Calculations on cubic aluminum nitride in F-43m, No. 216 with PBE+D3(BJ) yield a computed band gap Eg of 3.25 eV. Experiment gives it a band gap of 5.34 eV (zinc blende, indirect).